First-principles data

With r2SCAN meta-GGA, we obtain for Mo1 N2 Nb1(11$\bar{2}$0) (space group P3m1, trigonal) (d$_{slab}$ = 7.3 Å) a density of electronic states g(E) within roughly 0.2 eV on either side of the Fermi level of 0.573 states/eV per atom.